DFT results

r2SCAN+rVV10 run on C6H12Cl2CuN4O4 [P21/c] finished: energy separation between the spin-up and spin-down valence band maxima = 0.37 eV, onset of opposite-spin states above the bottom of the conduction band = 2.31 eV
r2SCAN+U run on LiNp4O12 [P-1] finished: energy separation between the spin-up and spin-down valence band maxima = 0.65 eV, onset of opposite-spin states above the bottom of the conduction band = 0.06 eV
r2SCAN+U run on actinium magnesium chromium oxide (Ac4MgCr3O12) [P-1, triclinic] finished: energy separation between the spin-up and spin-down valence band maxima = 0.10 eV, onset of opposite-spin states above the bottom of the conduction band = 1.50 eV
r2SCAN+U run on sodium plutonium oxide (Na2PuO4) [Pbam, orthorhombic] finished: energy separation between the spin-up and spin-down valence band maxima = 0.39 eV, onset of opposite-spin states above the bottom of the conduction band = 0.80 eV
r2SCAN+U run on La4NiCo3O12 [P-1] finished: energy separation between the spin-up and spin-down valence band maxima = 0.42 eV, onset of opposite-spin states above the bottom of the conduction band = 0.02 eV
r2SCAN+U run on CrRhSbO6 [P42nm, tetragonal] finished: energy separation between the spin-up and spin-down valence band maxima = 0.43 eV, onset of opposite-spin states above the bottom of the conduction band = 1.47 eV
r2SCAN+U run on Zn2CrF6 [P21/c] finished: energy separation between the spin-up and spin-down valence band maxima = 3.81 eV, onset of opposite-spin states above the bottom of the conduction band = 0.07 eV
r2SCAN meta-GGA run on rubidium thallium fluoride (RbTl2F8) [C2/m, monoclinic] finished: energy separation between the spin-up and spin-down valence band maxima = 0.04 eV, onset of opposite-spin states above the bottom of the conduction band = 1.59 eV